Simulation summary

tetragonal Hf8NiAu3 (P4/mmm) (on the lattice of Hf8NiCu3) was studied in GGA-PBEsol, where its density of states within about 0.4 eV of the Fermi level equals 0.501 states/eV per atom.
Within OFR2, orthorhombic CaVO3 (Pnma) is found to have a density of states within about 0.4 eV of the Fermi level of 0.403 states/eV per atom.
Within LDA, Sc5Ge3 (P63/mcm) (+1.5% biaxial strain in the (0001) plane) (remark: doubtful: the average over energy may be far from the value at the Fermi level itself, and can even change the other way) is found to have a density of states within about 0.4 eV of the Fermi level of 0.757 states/eV per atom.
Within GGA-PBEsol, tetragonal Pt5Ni (P4/mmm) (no spin) is found to have a density of states within about 0.4 eV of the Fermi level of 1.592 states/eV per atom and an energy relative to the ferromagnetic start of 7.99 meV per Ni atom.
Within HSE, monoclinic CaPdGa (P21/c) is found to have a density of states within about 0.4 eV of the Fermi level of 0.309 states/eV per atom.
Within rMS-RPBEl, monoclinic Ti3MoAl8 (Cm) is found to have a density of states within about 0.4 eV of the Fermi level of 0.483 states/eV per atom.
triclinic Ir4Pt6Ni2CuAu3 (P1) (at 6 GPa) was studied in r²SCAN, where its density of states within about 0.4 eV of the Fermi level equals 1.044 states/eV per atom.
Within r²SCAN, tetragonal NbAlW2Ru4Co8 (I4mm) is found to have a density of states within about 0.4 eV of the Fermi level of 0.981 states/eV per atom.
monoclinic V2Nb2S5Se3 (Pm) (spins alternating (001) planes) was studied in rev-vdW-DF2, where its density of states within about 0.4 eV of the Fermi level equals 0.598 states/eV per atom, its spin polarisation near the Fermi level equals 2.39 %, its largest spin moment on one atom equals 0.801 μB and its energy relative to the ferromagnetic start equals 0.13 meV per V atom.
Within GGA-PBEsol, cubic Zn6InO8 (Fm-3m) (on the lattice of Cu6InO8) (remark: doubtful: the average over energy may be far from the value at the Fermi level itself, and can even change the other way) is found to have a density of states within about 0.4 eV of the Fermi level of 0.280 states/eV per atom.
Within r²SCAN, orthorhombic TiAl3Cu12 (Fmm2) (-1% uniaxial strain along [100]) is found to have a density of states within about 0.4 eV of the Fermi level of 0.290 states/eV per atom, an energy relative to the unstrained cell of 0.985 meV/atom and a uniaxial stress, positive in tension of -2.445 GPa.
monoclinic GaBAl3O8 (Cm) was studied in r²SCAN (remark: doubtful: the average over energy may be far from the value at the Fermi level itself, and can even change the other way), where its density of states within about 0.4 eV of the Fermi level equals 0.400 states/eV per atom.
tetragonal Mn7CuO8 (P4/mmm) (on the lattice of Mg7CuO8) was studied in LDA, where its density of states within about 0.4 eV of the Fermi level equals 0.508 states/eV per atom, its spin polarisation near the Fermi level equals 23.78 % and its largest spin moment on one atom equals 4.199 μB.
Within r2SCAN-L, orthorhombic Zr8Co3Cu (C222) is found to have a density of states within about 0.4 eV of the Fermi level of 1.231 states/eV per atom.
Within GGA-PBEsol, SrCaNi8Sn4 (I422) (+0.8% biaxial strain in the (110) plane) is found to have a density of states within about 0.4 eV of the Fermi level of 0.717 states/eV per atom, an energy relative to the unstrained cell of 0.780 meV/atom and a mean in-plane stress, positive in tension of 1.026 GPa.
hexagonal La5ZnPb3 (P63/mcm) was studied in LDA, where its density of states within about 0.4 eV of the Fermi level equals 1.073 states/eV per atom.
orthorhombic InSb (Cmcm) (at 4 GPa) was studied in BEEF-vdW, where its density of states within about 0.4 eV of the Fermi level equals 0.357 states/eV per atom.
monoclinic NbCo3NiAg (Cm) (Cm order with 33% unlike pairs) was studied in HSE, where its density of states within about 0.4 eV of the Fermi level equals 0.361 states/eV per atom, its spin polarisation near the Fermi level equals -11.28 % and its largest spin moment on one atom equals 2.050 μB.
tetragonal Co8Al (I4/mmm) (spins ferromagnetic) was studied in r²SCAN, where its density of states within about 0.4 eV of the Fermi level equals 0.662 states/eV per atom, its spin polarisation near the Fermi level equals -57.11 % and its largest spin moment on one atom equals 1.846 μB.
Within MS-PBEl, Ni5Si (Pmmn) (spins alternating (100) planes) is found to have a density of states within about 0.4 eV of the Fermi level of 1.103 states/eV per atom and a largest spin moment on one atom of 0.125 μB.
Within r²SCAN, monoclinic InGaAl3O8 (Cm) (remark: doubtful: the average over energy may be far from the value at the Fermi level itself, and can even change the other way) is found to have a density of states within about 0.4 eV of the Fermi level of 0.414 states/eV per atom.
Ta2MnS2Se4 (P3m1) (spins ferromagnetic) was studied in vdW-DF, where its density of states within about 0.4 eV of the Fermi level equals 0.635 states/eV per atom, its spin polarisation near the Fermi level equals -10.19 % and its largest spin moment on one atom equals 2.911 μB.
tetragonal Cr4TlGa (P4/nmm) was studied in r²SCAN (remark: doubtful: the cells may be in different spin or electronic states, so their differences needn't come from the stated change), where its density of states within about 0.4 eV of the Fermi level equals 0.536 states/eV per atom.
Fe3Co4Si (P4/mmm) was studied in r²SCAN, where its density of states within about 0.4 eV of the Fermi level equals 0.387 states/eV per atom, its spin polarisation near the Fermi level equals -25.88 % and its largest spin moment on one atom equals 3.100 μB.
monoclinic Au8AgSn2 (C2/m) (-0.5% uniaxial strain along [100]) was studied in vdW-DF-cx, where its density of states within about 0.4 eV of the Fermi level equals 0.291 states/eV per atom.
Within PBEsol+D3(BJ), orthorhombic Cu2ZnSnS4 (Ama2) (+2.4% uniaxial strain along [100]) is found to have a density of states within about 0.4 eV of the Fermi level of 0.281 states/eV per atom, an energy relative to the unstrained cell of 2.001 meV/atom and a uniaxial stress, positive in tension of 1.415 GPa.
spinel MgTi2O4 was studied in LDA, where its density of states within about 0.4 eV of the Fermi level equals 0.593 states/eV per atom and its largest spin moment on one atom equals 0.000 μB.
Within GFN1-xTB (tight binding), Ti2Pt3S3Se7 (P3m1) (+3.6% shear strain between [11-20] and [1-100]) is found to have a density of states within about 0.4 eV of the Fermi level of 0.857 states/eV per atom.
orthorhombic MgNiZn10 (Imm2) was studied in GGA-PBEsol, where its density of states within about 0.4 eV of the Fermi level equals 0.216 states/eV per atom.
Within EV93, monoclinic Co3CuSe4S4 (C2/m) (+3% shear strain between [010] and [100]) is found to have a density of states within about 0.4 eV of the Fermi level of 0.597 states/eV per atom.
Within r2SCAN+rVV10, trigonal Hf3SnSe7Te (P3m1) is found to have a density of states within about 0.4 eV of the Fermi level of 0.141 states/eV per atom.
Within BLYP, hexagonal Ti3GaN2 (P63/mmc) is found to have a density of states within about 0.4 eV of the Fermi level of 0.505 states/eV per atom.